First-principles data

Crystal	Space group	System	Method	Remark	Result
Ca4Au3Bi	Pmm2	-	r²SCAN+rVV10	-	mass per unit volume 7.48 g/cc; energy above the convex hull of competing phases 69 meV/atom; E_coh 3.68 eV per atom; total density of states (TDOS) at EF 0.38 per eV per atom
BaAgP	P63/mmc	neutral silver-site vacancy (VAg), Ag-rich	r²SCAN	-	energy of formation 0.24 eV
Mn24Al5	I-43m	-	r²SCAN	-	enthalpy of formation -0.05 eV per atom
Zn3BeS4	R3m	-	r²SCAN	-	mass per unit volume 3.78 g/cc; energy above the convex hull of competing phases 37 meV/atom; E_coh 3.51 eV per atom
Sr2Ti6O11N2	C2/m	-	the study of doping limits (r²SCAN, against HSE06's band edges)	-	p-type pinning level E_pin − E_VBM 2.74 eV; n-type doping limit below the conduction band minimum 0.44 eV; lower of the n-type and p-type doping limits 0.44 eV
(101) Ba3In2O6 surface	I4/mmm	-	r²SCAN	-	surface energy γ 0.77 J/m2
SrPb3S4	P4/mmm	-	r²SCAN+rVV10	-	enthalpy of formation -1.13 eV per atom
YPt3P	P4mm	-	r²SCAN	-	mass per unit volume 13.50 g/cc; energy above the convex hull of competing phases -14 meV/atom; E_coh 6.02 eV per atom; total density of states (TDOS) at EF 0.40 per eV per atom
Ca3BN3	P4/mmm	neutral N vacancy, N-rich	r²SCAN	-	energy of formation 3.04 eV
MgCdS2	P-4m2	nitrogen substitutional on sulfur (NS)	r²SCAN, against HSE06's band edges	-	donor ionization energy 2.65 eV; defect acceptor level above the valence band edge 0.99 eV; deepest defect level measured from the nearest band edge 0.99 eV
WAlSi	P3212	(11-20) surface	r²SCAN	-	WF 4.49 eV
MgTeO4	Cmcm	-	DD-RSH-CAM with spin-orbit coupling	-	calculated Eg^dir − Eg (DD-RSH-CAM) 0.00 eV
BaV2O6	C222	-	HSE	-	calculated minimum direct band gap 4.41 eV
NdCo9Ga4	I4/mcm	-	r²SCAN	4f moments left out; the magnetic order is undecided	net spin moment 0.98 μ_B/atom
Fe5Al6	Immm	double counting: fixed, kelvin: 600	r²SCAN+DMFT at 600 K with a fixed double counting, paramagnetic	-	paramagnetic DMFT band gap 0.0 eV; largest long-lived local moment along one axis in paramagnetic DMFT 1.61 μB
(001) Tb5Pd2Sb surface	I4/mcm	-	RPBE	on the Sb side of (001), S next to Tb, H to Pd and Tb	dissociative chemisorption energy of H2S with fragments on neighbouring sites at the RPBE level -1.72 eV